First-principles data

At the LAK on r2SCAN geometries level, a Zn atom (neighbours O at 1.87, 1.94, 1.95 and 2.06 Å; nearest metal Ga at 2.87 Å; 3.35 Å from the defect) at interstitial H (charge 0; as H on metal; nearest metals Zn at 1.8 Å, Zn at 1.8 Å, Zn at 2.5 Å, Zn at 2.6 Å and Ga at 2.8 Å) in InGaZnO4 (amorphous, low density, 5.53 g/cm³) (remark: a learned potential made the glass; the structure isn't a minimum in HSE06; this form is never the stable one in HSE06) shows a local s spin magnetization inside the PAW sphere of -0.002 electrons, a p component of the local spin magnetization in the PAW sphere of 0.000 electrons and a d component of the site-projected spin magnetisation (PAW sphere) of 0.010 electrons.